Simulation summary

hydroxylated α-cristobalite SiO₂(101) (single silanols, 4.9 OH/nm²), band of the O-H stretch of weakly hydrogen-bonded OH bonded to Si (the higher in wavenumber of 2 such; one mode per cell) at the reacting site before the step Mg-O-H* + Hf(NMe2)4 → Mg-O-Hf(NMe2)3* + HNMe2 (earlier: MgCp2 binds at O-H and loses Cp as CpH, then H2O replaces the grafted group's Cp with OH, releasing CpH), computational cell 1.6 nm² in area by r2SCAN+rVV10 (remark: such values missed their lab check in r2SCAN+rVV10; other bonds also changed, which the equation doesn't show; rough for a hydrogen-bonded group) → anharmonic wavenumber (Morse estimate) 3491 cm-1
gaseous Al(vinyl)Cl2, name: dichloro(vinyl)aluminium by G0W0@ωB97X-D3(BJ)//ωB97X-D3(BJ) (remark: not checked against measurements) → binding energy of occupied level 8 (counted from the highest, with levels of like energy grouped) 15.2 eV, binding energy of occupied level 9 (counted from the highest, with levels of like energy grouped) 16.4 eV, binding energy of occupied level 10 (counted from the highest, with levels of like energy grouped) 19.4 eV, binding energy of occupied level 11 (counted from the highest, with levels of like energy grouped) 24.6 eV, binding energy of occupied level 12 (counted from the highest, with levels of like energy grouped) 25.1 eV
single tantalum adatom on molybdenum (110) subjected to 3% in-plane biaxial compression by RPBE (remark: the same calculation in r2SCAN+rVV10 missed its lab check on metal adatoms) → adsorption energy from the free atom (negative if bound) -6.329 eV
amorphous In-Ga-Zn oxide (In:Ga:Zn = 4:1:1), Zn atom (bonded to 5 O at 1.97 to 2.27 Å), defect-free, quenched sample 7 by r2SCAN with semicore states (remark: such values missed their lab check; a learned potential made the glass) → quadrupole coupling C_Q of ⁶⁷Zn -17.7 MHz
α-quartz GeO2 (space group P3121), Al on Ge's site next to N on O's site, charge +1, spin 1/2, about C1 symmetry, nucleus: Al with 3 O at 1.68 to 1.89 Å and 1 N at 1.94 Å, part of the defect, 1.94 Å from the atom with the most spin by DD-PBE0 on HSE06 geometries → quadrupole coupling eQVzz/h of ²⁷Al -19.1 MHz, net spin on the atom (in its Voronoi cell) -0.002 electrons
F on N's site in a stack of monoclinic HfO₂(010) between TiN(001) electrodes with 7.5 more O per nm², topmost electrode plane facing the oxide at interface 1, 5 Ti ligands, Ns = 9.4×10¹³ cm⁻² by r2SCAN (remark: one site in one model) → length of the F atom's shortest bond, to Ti 2.100 Å, Bader charge of the F atom -0.82 e
β-Si₃N₄(0001) slab with 6.0 NH₂ and 6.0 NH surface sites per nm², reaction N-H* + N-Zr(NMe2)3* → (N)2Zr(NMe2)2* + HNMe2 (later ligand exchange; following N-H* + Zr(NMe2)4 → N-Zr(NMe2)3* + HNMe2; the grafted Zr is bonded to one NH and one NH2 of the surface), simulation box cross-sectional area: 1.50 nm2 by HSE06-D3(BJ)//r2SCAN+rVV10 with a ωB97M-V cluster correction (remark: not checked against measurements; may be largely strain) → reaction energy (to the separated products) 0.64 eV, reaction energy (to the adsorbed products, before desorption) -0.09 eV, desorption energy of the gaseous product 0.73 eV
rutile (TiO₂), fluorine replacing oxygen, spin magnetic moments of 0 and 1 μB in charge states +1 and 0, respectively by DD-r2SCAN (remark: depends on the cell's size; the host also self-traps holes; from an extrapolated curve; such barriers missed their lab check, and real ones can be far lower) → Marcus capture barrier (hole capture at charge 0) 1.35 eV
Al_4 supported on non-terminated Si(100) with a p(2×2) buckled-dimer structure, unreacted adsorbed state by HSE06+D3(BJ)//r2SCAN+rVV10 (remark: the same calculation in r2SCAN+rVV10 missed its lab check) → energy of the heaped or upright form less the flat-lying form 1.79 eV
clean C54-TiSi₂(001), O atom (in C6O5W; bonded to C; O-C 1.15 Å; one of 2 alike) of reacted W(CO)6 (split into C6O5W (on Si and Ti) and O (on Si and Ti)), areal coverage of 0.64 per square nanometer by r2SCAN+rVV10 (remark: the thin slab distorts; the surface is metastable, as it has a lower form; other products may be lower) → height above the adsorbate-free surface's top heavy atom 6.0 Å
RhSi (space group Pnma), Zn migration by the vacancy mechanism, on Si's site, paired with a vacancy of Si, axes b < a < c by optB86b-vdW on r2SCAN geometries (remark: not checked against measurements) → solute-vacancy binding energy (positive if they attract) 0.12 eV
hexagonal La₂O₃, antimony replacing lanthanum, charge +1, spin 1/2, about C3v symmetry, nucleus: Sb with 4 O at 1.99 Å, part of the defect and with the most spin by HSE06 (remark: this charge is never the stable one; the isotropic part lacks core polarization) → isotropic ¹²¹Sb hyperfine coupling a 7821 MHz, axial ¹²¹Sb hyperfine coupling b (A∥ = a + 2b) 198 MHz
bare (010) facet of the β polymorph of Ga₂O₃, ordered monolayer of the carboxylic acid C5H10O2 (R-COOH → RCOO* + H*, R = butyl, H* on a surface anion), 2-molecule cell, 2.91 molecules/nm² by rev-vdW-DF2 (remark: this kind of calculation missed its lab check; such changes were mostly too negative) → change in work function on coating (the step in the vacuum level, with no band bending) -1.69 eV
amorphous GaZnO_x (Ga/Zn = 1/5), O atom (of a hydroxyl; neighbours Zn at 2.01 Å (which has 4 O), Zn at 2.04 Å (4 O), Zn at 2.24 Å (5 O); H at 0.987 Å; 0.99 Å from the defect) at interstitial H (charge -1; as a hydroxyl; nearest metals Zn at 2.3 Å, Zn at 2.3 Å, Ga at 2.4 Å, Zn at 2.4 Å and Zn at 2.6 Å) by HSE06 ΔSCF on r2SCAN geometries (remark: a learned potential made the glass; it may ionize in a larger cell; metals trap two of the electrons, and in HSE06 such forms are almost never as stable as charge +1; without the cell's charged background, about 0.2 eV higher per unit of positive charge) → core-level O 1s binding-energy shift (relative to its element's mean in the defect-free film) 0.92 eV
N dangling bond (backed by two Si) with O in place of the N near the interface of Si₂N₂O on Si(001), in the amorphous Si₂N₂O, 3.2 Å away from interface 2 by HSE06 (remark: one site in one model) → net spin moment (charge state 0) 0.00 μB, length of the O atom's shortest bond, to Si (charge state 0) 1.636 Å, intrinsic atomic orbital (IAO) charge of the O atom (charge state 0) -0.90 e
bare Cu(111), gain peak (mostly the C-O stretch of CO bonded to Mo; the highest in wavenumber of 3 such) in the infrared difference spectrum (after less before, reacting groups only, field normal to the surface, 20 cm-1 line width) of the step Mo(CO)6 → Mo(CO)5* + CO*, 0.9 nm² cell by r2SCAN+rVV10 (remark: not checked against measurements; the product may have lower forms) → infrared intensity gained (per cell, as that of one line of the same height) 670 km/mol
amorphous Al2O3 on amorphous InGaZn4O7, Zn atom (bonded to 3 O at 1.97 to 2.08 Å and 1 Zn at 2.51 Å; 1.7 Å from the defect's centre; 2.2 Å into the amorphous InGaZn4O7 from the interface) at an O vacancy (charge 0; 1.4 Å into the amorphous InGaZn4O7 from the interface) in a stack by r2SCAN ΔSCF on HSE06 geometries (remark: atoms' shifts narrowly missed their lab check; one small model of the interface) → core-level Zn 2p binding-energy shift (relative to the mean line inside the amorphous InGaZn4O7 without the defect) 0.01 eV
gas-phase dissociative ionization e⁻ + SiI(NMe2)2 → Si(NMe2)2 + I⁺ + 2 e⁻ by CCSD(T)//ωB97X-D3(BJ) (remark: not checked against measurements) → thermochemical threshold energy at 0 K 11.65 eV
adsorbate-free m-ZrO₂(-111), reaction Zr(CH3COO)2* + CH3COOH(g) → Zr(CH3COO)3* + H* (on O) at a top Zr atom (originally bonded to 6 O), periodic surface cell, 1.33 nm² in area by HSE06-D3(BJ)//r2SCAN+rVV10 (remark: not checked against measurements; a state may be metastable) → reaction energy of the ligand's uptake -1.93 eV
clean NiO(100) surface, reaction Ni(tfac)* + Htfac(g) → Ni(tfac)2* + H* (on O) (tfac = trifluoroacetylacetonate) at a top Ni atom (originally bonded to 5 O), periodic surface cell, 1.38 nm² in area by rev-vdW-DF2//r2SCAN+rVV10 (remark: not checked against measurements; crowded by its periodic images) → reaction energy of the ligand's uptake -1.40 eV
wurtzite GaN, aluminum-iron pair (Al_Ga–Fe_Ga), charge 0, spin 5/2, about C1 symmetry, nucleus: N with 3 Ga at 1.95 Å and 1 Fe at 1.97 Å, 1.97 Å from the atom with the most spin by PBEsol on HSE06 geometries → isotropic ¹⁴N hyperfine coupling a 4.57 MHz, axial ¹⁴N hyperfine coupling b (A∥ = a + 2b) 0.94 MHz, quadrupole coupling eQVzz/h of ¹⁴N -0.72 MHz, net spin on the atom (in its Voronoi cell) 0.203 electrons
OH-terminated amorphous InGaZnO₄ (6.9 OH nm⁻²), band of the Si-H stretch of SiH2 bonded to two O (the lower in wavenumber of 2 such; one mode per cell) at the reacting site after the step O-H* + O-SiH3* → (O)2SiH2* + H2 (earlier: SiH3(NiPr2) binds at O-H and loses NiPr2 as HNiPr2), computational cell 1.2 nm² in area by r2SCAN+rVV10 (remark: such values missed their lab check in r2SCAN+rVV10; one small patch, and a learned potential made the glass; the product may have lower forms) → harmonic wavenumber 2112 cm-1, anharmonic wavenumber (Morse estimate) 2030 cm-1, harmonic wavenumber with D in place of H 1518 cm-1
N diffusion along the Σ13 (31-40)[0001] symmetric tilt grain boundary in hcp Ru by PBEsol (remark: the same calculation in r2SCAN missed its lab check) → activation energy including any defect formation (along [0001]) 0.58 eV, activation energy including any defect formation (along [5-720]) 1.91 eV, activation energy in the easiest direction minus the bulk's -0.48 eV, activation energy in the easiest direction minus the bulk's, plus the segregation energy -2.06 eV
transition-state structure for S diffusing into ZrSi₂(021) (Si termination), axes c < a < b, 1.6 S atoms/nm², between its most stable site on the surface and that up to 2.58 Å deep by rev-vdW-DF2 → vibrational frequency of S in the fixed host (lower of two modes across the path) 241 cm⁻¹, vibrational frequency of S in the fixed host (higher of two modes across the path) 386 cm⁻¹